DFT results

PtAu2Cu9 (P-3m1) by optPBE-vdW -> V/N 13.5 A^3/atom
TaWRu4Ir2 (C2/m) by PET-MAD-S 1.6 (machine-learned potential) (remark: without LO-TO splitting) -> highest Γ-point phonon frequency 253 cm⁻¹
LiScPtSi (F-43m), biaxial ε∥ = -1%, (001) plane by DFT (PBEsol) -> calculated energy band gap 1.25 eV
GePb2 (P3m1) by SCAN+rVV10 -> calculated energy band gap 0.00 eV
RhAgCu4 (P4/mmm) by r2SCAN+SOC -> near-Fermi-level density of states (DOS, window half-width ≈ 0.2 eV) 0.627 states/eV per atom
CsRbLi2Zn2S4 (C2) by HSE06 hybrid DFT -> hole eff. mass (directional harmonic avg.) 0.702 m_0, E_mix (ref. RbLiZnS2 and CsLiZnS2, both C2/c) 3.200 meV atom⁻¹
Cs4ZnSb2 (R-3m) by r2SCAN meta-GGA -> formation enthalpy -0.60 eV atom⁻¹
BaIr2Cu (R3m) by HSE06 hybrid DFT -> formation enthalpy -0.13 eV atom⁻¹
Li4ZnCuAl2 (Cmmm) by N12 -> V/N 14.6 A^3/atom
SrRu2GeAs (I4mm), +3% (001) biaxial strain, out-of-plane dimension fixed by DFT (PBEsol) -> near-Fermi-level density of states (DOS, window half-width ≈ 0.2 eV) 0.487 states/eV per atom, E_strained − E_unstrained 28.24 meV atom⁻¹, half-trace of the in-plane stress tensor (compression negative) 7.654 GPa
W2Ru3Al (P4/mmm) by WC -> near-Fermi-level density of states (DOS, window half-width ≈ 0.2 eV) 0.820 states/eV per atom
BaCaMo2O8 (I-4) by DFT (PBEsol) -> bulk modulus B0 70 GPa
Be3Zn3S5Se (P3m1), biaxial ε∥ = +1%, (0001) plane by r2SCAN meta-GGA -> lattice parameter along the a axis 3.694 Å, c lattice constant 18.02 Å, mass density 3.606 g/cm³, mean nearest-neighbour (NN) spacing 2.207 Å, shortest bond length from Zn to its first coordination sphere 2.299 Å, longest Zn–neighbour distance in the first coordination sphere 2.371 Å
In3AsS2Se4 (Cm) by HSE06+D3(BJ) -> lowest optical phonon frequency at Γ (imaginary shown as negative) 20.25 cm⁻¹
MgAl2Se4 (I-42m), biaxial ε∥ = +3%, (001) plane by HSE06 hybrid DFT -> calculated energy band gap 2.92 eV
Ba4BiSb3O10 (P1) by DFT (PBEsol) -> formation enthalpy -2.08 eV atom⁻¹